Calculated properties

According to CCSD(T)//PBE0-D3(BJ), the gas-phase reaction CoI2 + SiH4 → CoHI + SiH3I (remark: not checked against measurements; spin-orbit coupling is treated only roughly) has a reaction enthalpy at 298 K of 104.1 kJ mol⁻¹.
At the r2SCAN with semicore states level, an O atom (bonded to 1 In and 3 Zn at 1.93 to 2.32 Å) in amorphous In-Ga-Zn oxide (In:Ga:Zn = 4:2:3) (defect-free, quenched sample 4) (remark: such values missed their lab check; a learned potential made the glass) shows a ¹⁷O quadrupolar coupling constant C_Q of 3.10 MHz.